DFT results

| formula | space group | theory | result |
|---|---|---|---|
| tetragonal LaMgGeH | P4/nmm, no. 129 | r²SCAN | nearest neighbours (La–H) 2.46 Å; nearest neighbours (Mg–Ge) 2.76 Å |
| trigonal BiMn2O6 | P-31m, no. 162 | r2SCAN+U | nearest neighbours (Mn–O) 1.86 Å; nearest neighbours (Bi–O) 2.14 Å |
| monoclinic LaAg2Au2 | C2/m, no. 12 | r²SCAN | nearest neighbours (Au–Au) 2.78 Å; nearest neighbours (Ag–Au) 2.83 Å; nearest neighbours (La–Au) 3.15 Å |
| tetragonal Co5CuGa4 | P4/mmm, no. 123 | r²SCAN | nearest neighbours (Co–Ga) 2.46 Å; nearest neighbours (Co–Cu) 2.48 Å |
| rhombohedral BaCuAl2 | R3m, no. 160 | r²SCAN | nearest neighbours (Cu–Al) 2.50 Å; nearest neighbours (Ba–Cu) 3.33 Å |
| monoclinic Cu5Al | C2/m, no. 12 | r²SCAN | nearest neighbours (Cu–Cu) 2.54 Å; nearest neighbours (Cu–Al) 2.56 Å |
| hexagonal Nb2Cr3Si | P63/mmc, no. 194 | r²SCAN | nearest neighbours (Cr–Cr) 2.34 Å; nearest neighbours (Cr–Si) 2.49 Å; nearest neighbours (Nb–Si) 2.84 Å |
| cubic VFeNiSi | F-43m, no. 216 | r²SCAN | nearest neighbours (Fe–Si) 2.45 Å; nearest neighbours (V–Ni) 2.45 Å |
| monoclinic Cs2Ca2NpO6 | C2/m, no. 12 | r2SCAN+U | nearest neighbours (Np–O) 2.08 Å; nearest neighbours (Ca–O) 2.37 Å; nearest neighbours (Cs–O) 3.02 Å |
| half-Heusler HfPtGe | - | r²SCAN | nearest neighbours (Hf–Pt) 2.66 Å; nearest neighbours (Pt–Ge) 2.66 Å |
| tetragonal Sc2CoZnC | P4/mmm, no. 123 | r²SCAN | nearest neighbours (Co–C) 1.80 Å; nearest neighbours (Sc–C) 2.29 Å; nearest neighbours (Sc–Zn) 2.91 Å |
| monoclinic C7H7Br2N | P21/c, no. 14 | r2SCAN+rVV10 | nearest neighbours (C–H) 1.08 Å; nearest neighbours (C–N) 1.34 Å; nearest neighbours (C–Br) 1.99 Å |
| C25H35NO4 | P1 | r2SCAN+rVV10 | nearest neighbours (H–O) 0.97 Å; nearest neighbours (C–H) 1.08 Å; nearest neighbours (C–O) 1.21 Å; nearest neighbours (C–N) 1.33 Å; nearest neighbours (C–C) 1.37 Å |
| tetragonal La2Rh4AuAs3 | P-4m2, no. 115 | r²SCAN | nearest neighbours (Rh–As) 2.36 Å; nearest neighbours (Rh–Au) 2.63 Å; nearest neighbours (La–Rh) 3.15 Å |
| orthorhombic Pd2Cu2Ag3 | Cmmm, no. 65 | r²SCAN | nearest neighbours (Cu–Cu) 2.39 Å; nearest neighbours (Cu–Ag) 2.56 Å; nearest neighbours (Pd–Cu) 2.68 Å; nearest neighbours (Ag–Ag) 2.78 Å |
| tetragonal PdPt2Zn | P4/mmm, no. 123 | r²SCAN | nearest neighbours (Pd–Pt) 2.75 Å; nearest neighbours (Pt–Zn) 2.75 Å |